With r2SCAN, we obtain for a Cu dopant on a Ga site in Sc3NiGa2Al3 [No. 157] (1 in 6) a density of states within about 0.4 eV of the Fermi energy of 0.346 states/eV per atom.
With PBEsol, we obtain for the CoNi2 (0001) surface [No. 164] (18.0 Å film) a total magnetic moment per atom of 1.02 Bohr magnetons per atom.
With PBEsol, we obtain for an Au dopant on a Cu site in Ta2CuAl5 [No. 123] (1 in 4) a density of states within about 0.4 eV of the Fermi energy of 0.553 states/eV per atom.
Calculations on Al substituting for In (site 2 of 2) in InGaSb2 [Pmn21] (1 in 8) with r2SCAN yield a cell parameter a of 4.466 Å, a unit-cell parameter b of 17.96 Å, a unit-cell parameter c of 6.289 Å, a mean dopant–neighbour distance over the 4 closest atoms of 2.697 Å and a ΔV_atom/V_atom of -1.111 %.
Calculations on the Hf4S (001) surface [No. 13] (8.6 Å film) with rMS-RPBEl yield a calculated electronic band gap of 0.00 eV.
With r2SCAN, we obtain for MgAu5Al2 [No. 65] an E_f of -0.34 eV atom⁻¹.
Calculations on V5W4Cr [No. 123] with PET-OMat-S (machine-learned potential) (remark: without LO-TO splitting) yield a top zone-centre optical mode of 310 cm⁻¹.
With PBEsol, we obtain for the LaAg2Zn2 (100) surface [No. 139] (6.4 Å film) a density of states within about 0.2 eV of the Fermi energy of 0.726 states/eV per atom.
With r2SCAN, we obtain for Fe4PdNi7 [No. 2] a density of states within about 0.4 eV of the Fermi energy of 0.779 states/eV per atom, a spin polarization around the Fermi energy of -64.82 % and a maximum site-projected spin moment of 3.102 Bohr magnetons.
With r2SCAN, we obtain for a (111) film of CmPd3 (about 7 Å thick) (remark: not the ground state) a total magnetic moment per atom of 1.80 Bohr magnetons per atom.
Calculations on Ir2Rh3Co5 [P3m1] with AM05 yield a density of states within about 0.4 eV of the Fermi energy of 1.214 states/eV per atom, a spin polarization around the Fermi energy of -9.41 % and a maximum site-projected spin moment of 1.775 Bohr magnetons.
Calculations on NbCrTe5 [No. 11] with PET-OMat-S (machine-learned potential) yield a Voigt–Reuss–Hill shear modulus of 11.55 GPa, an aggregate Young's modulus Y (VRH) of 29.17 GPa, a ν (Hill average) of 0.263, an aggregate compressional wave velocity V_P of 2.336 km s⁻¹, a transverse sound velocity v_t of the polycrystalline aggregate of 1.326 km s⁻¹ and a Θ_D (elastic) of 144.1 K.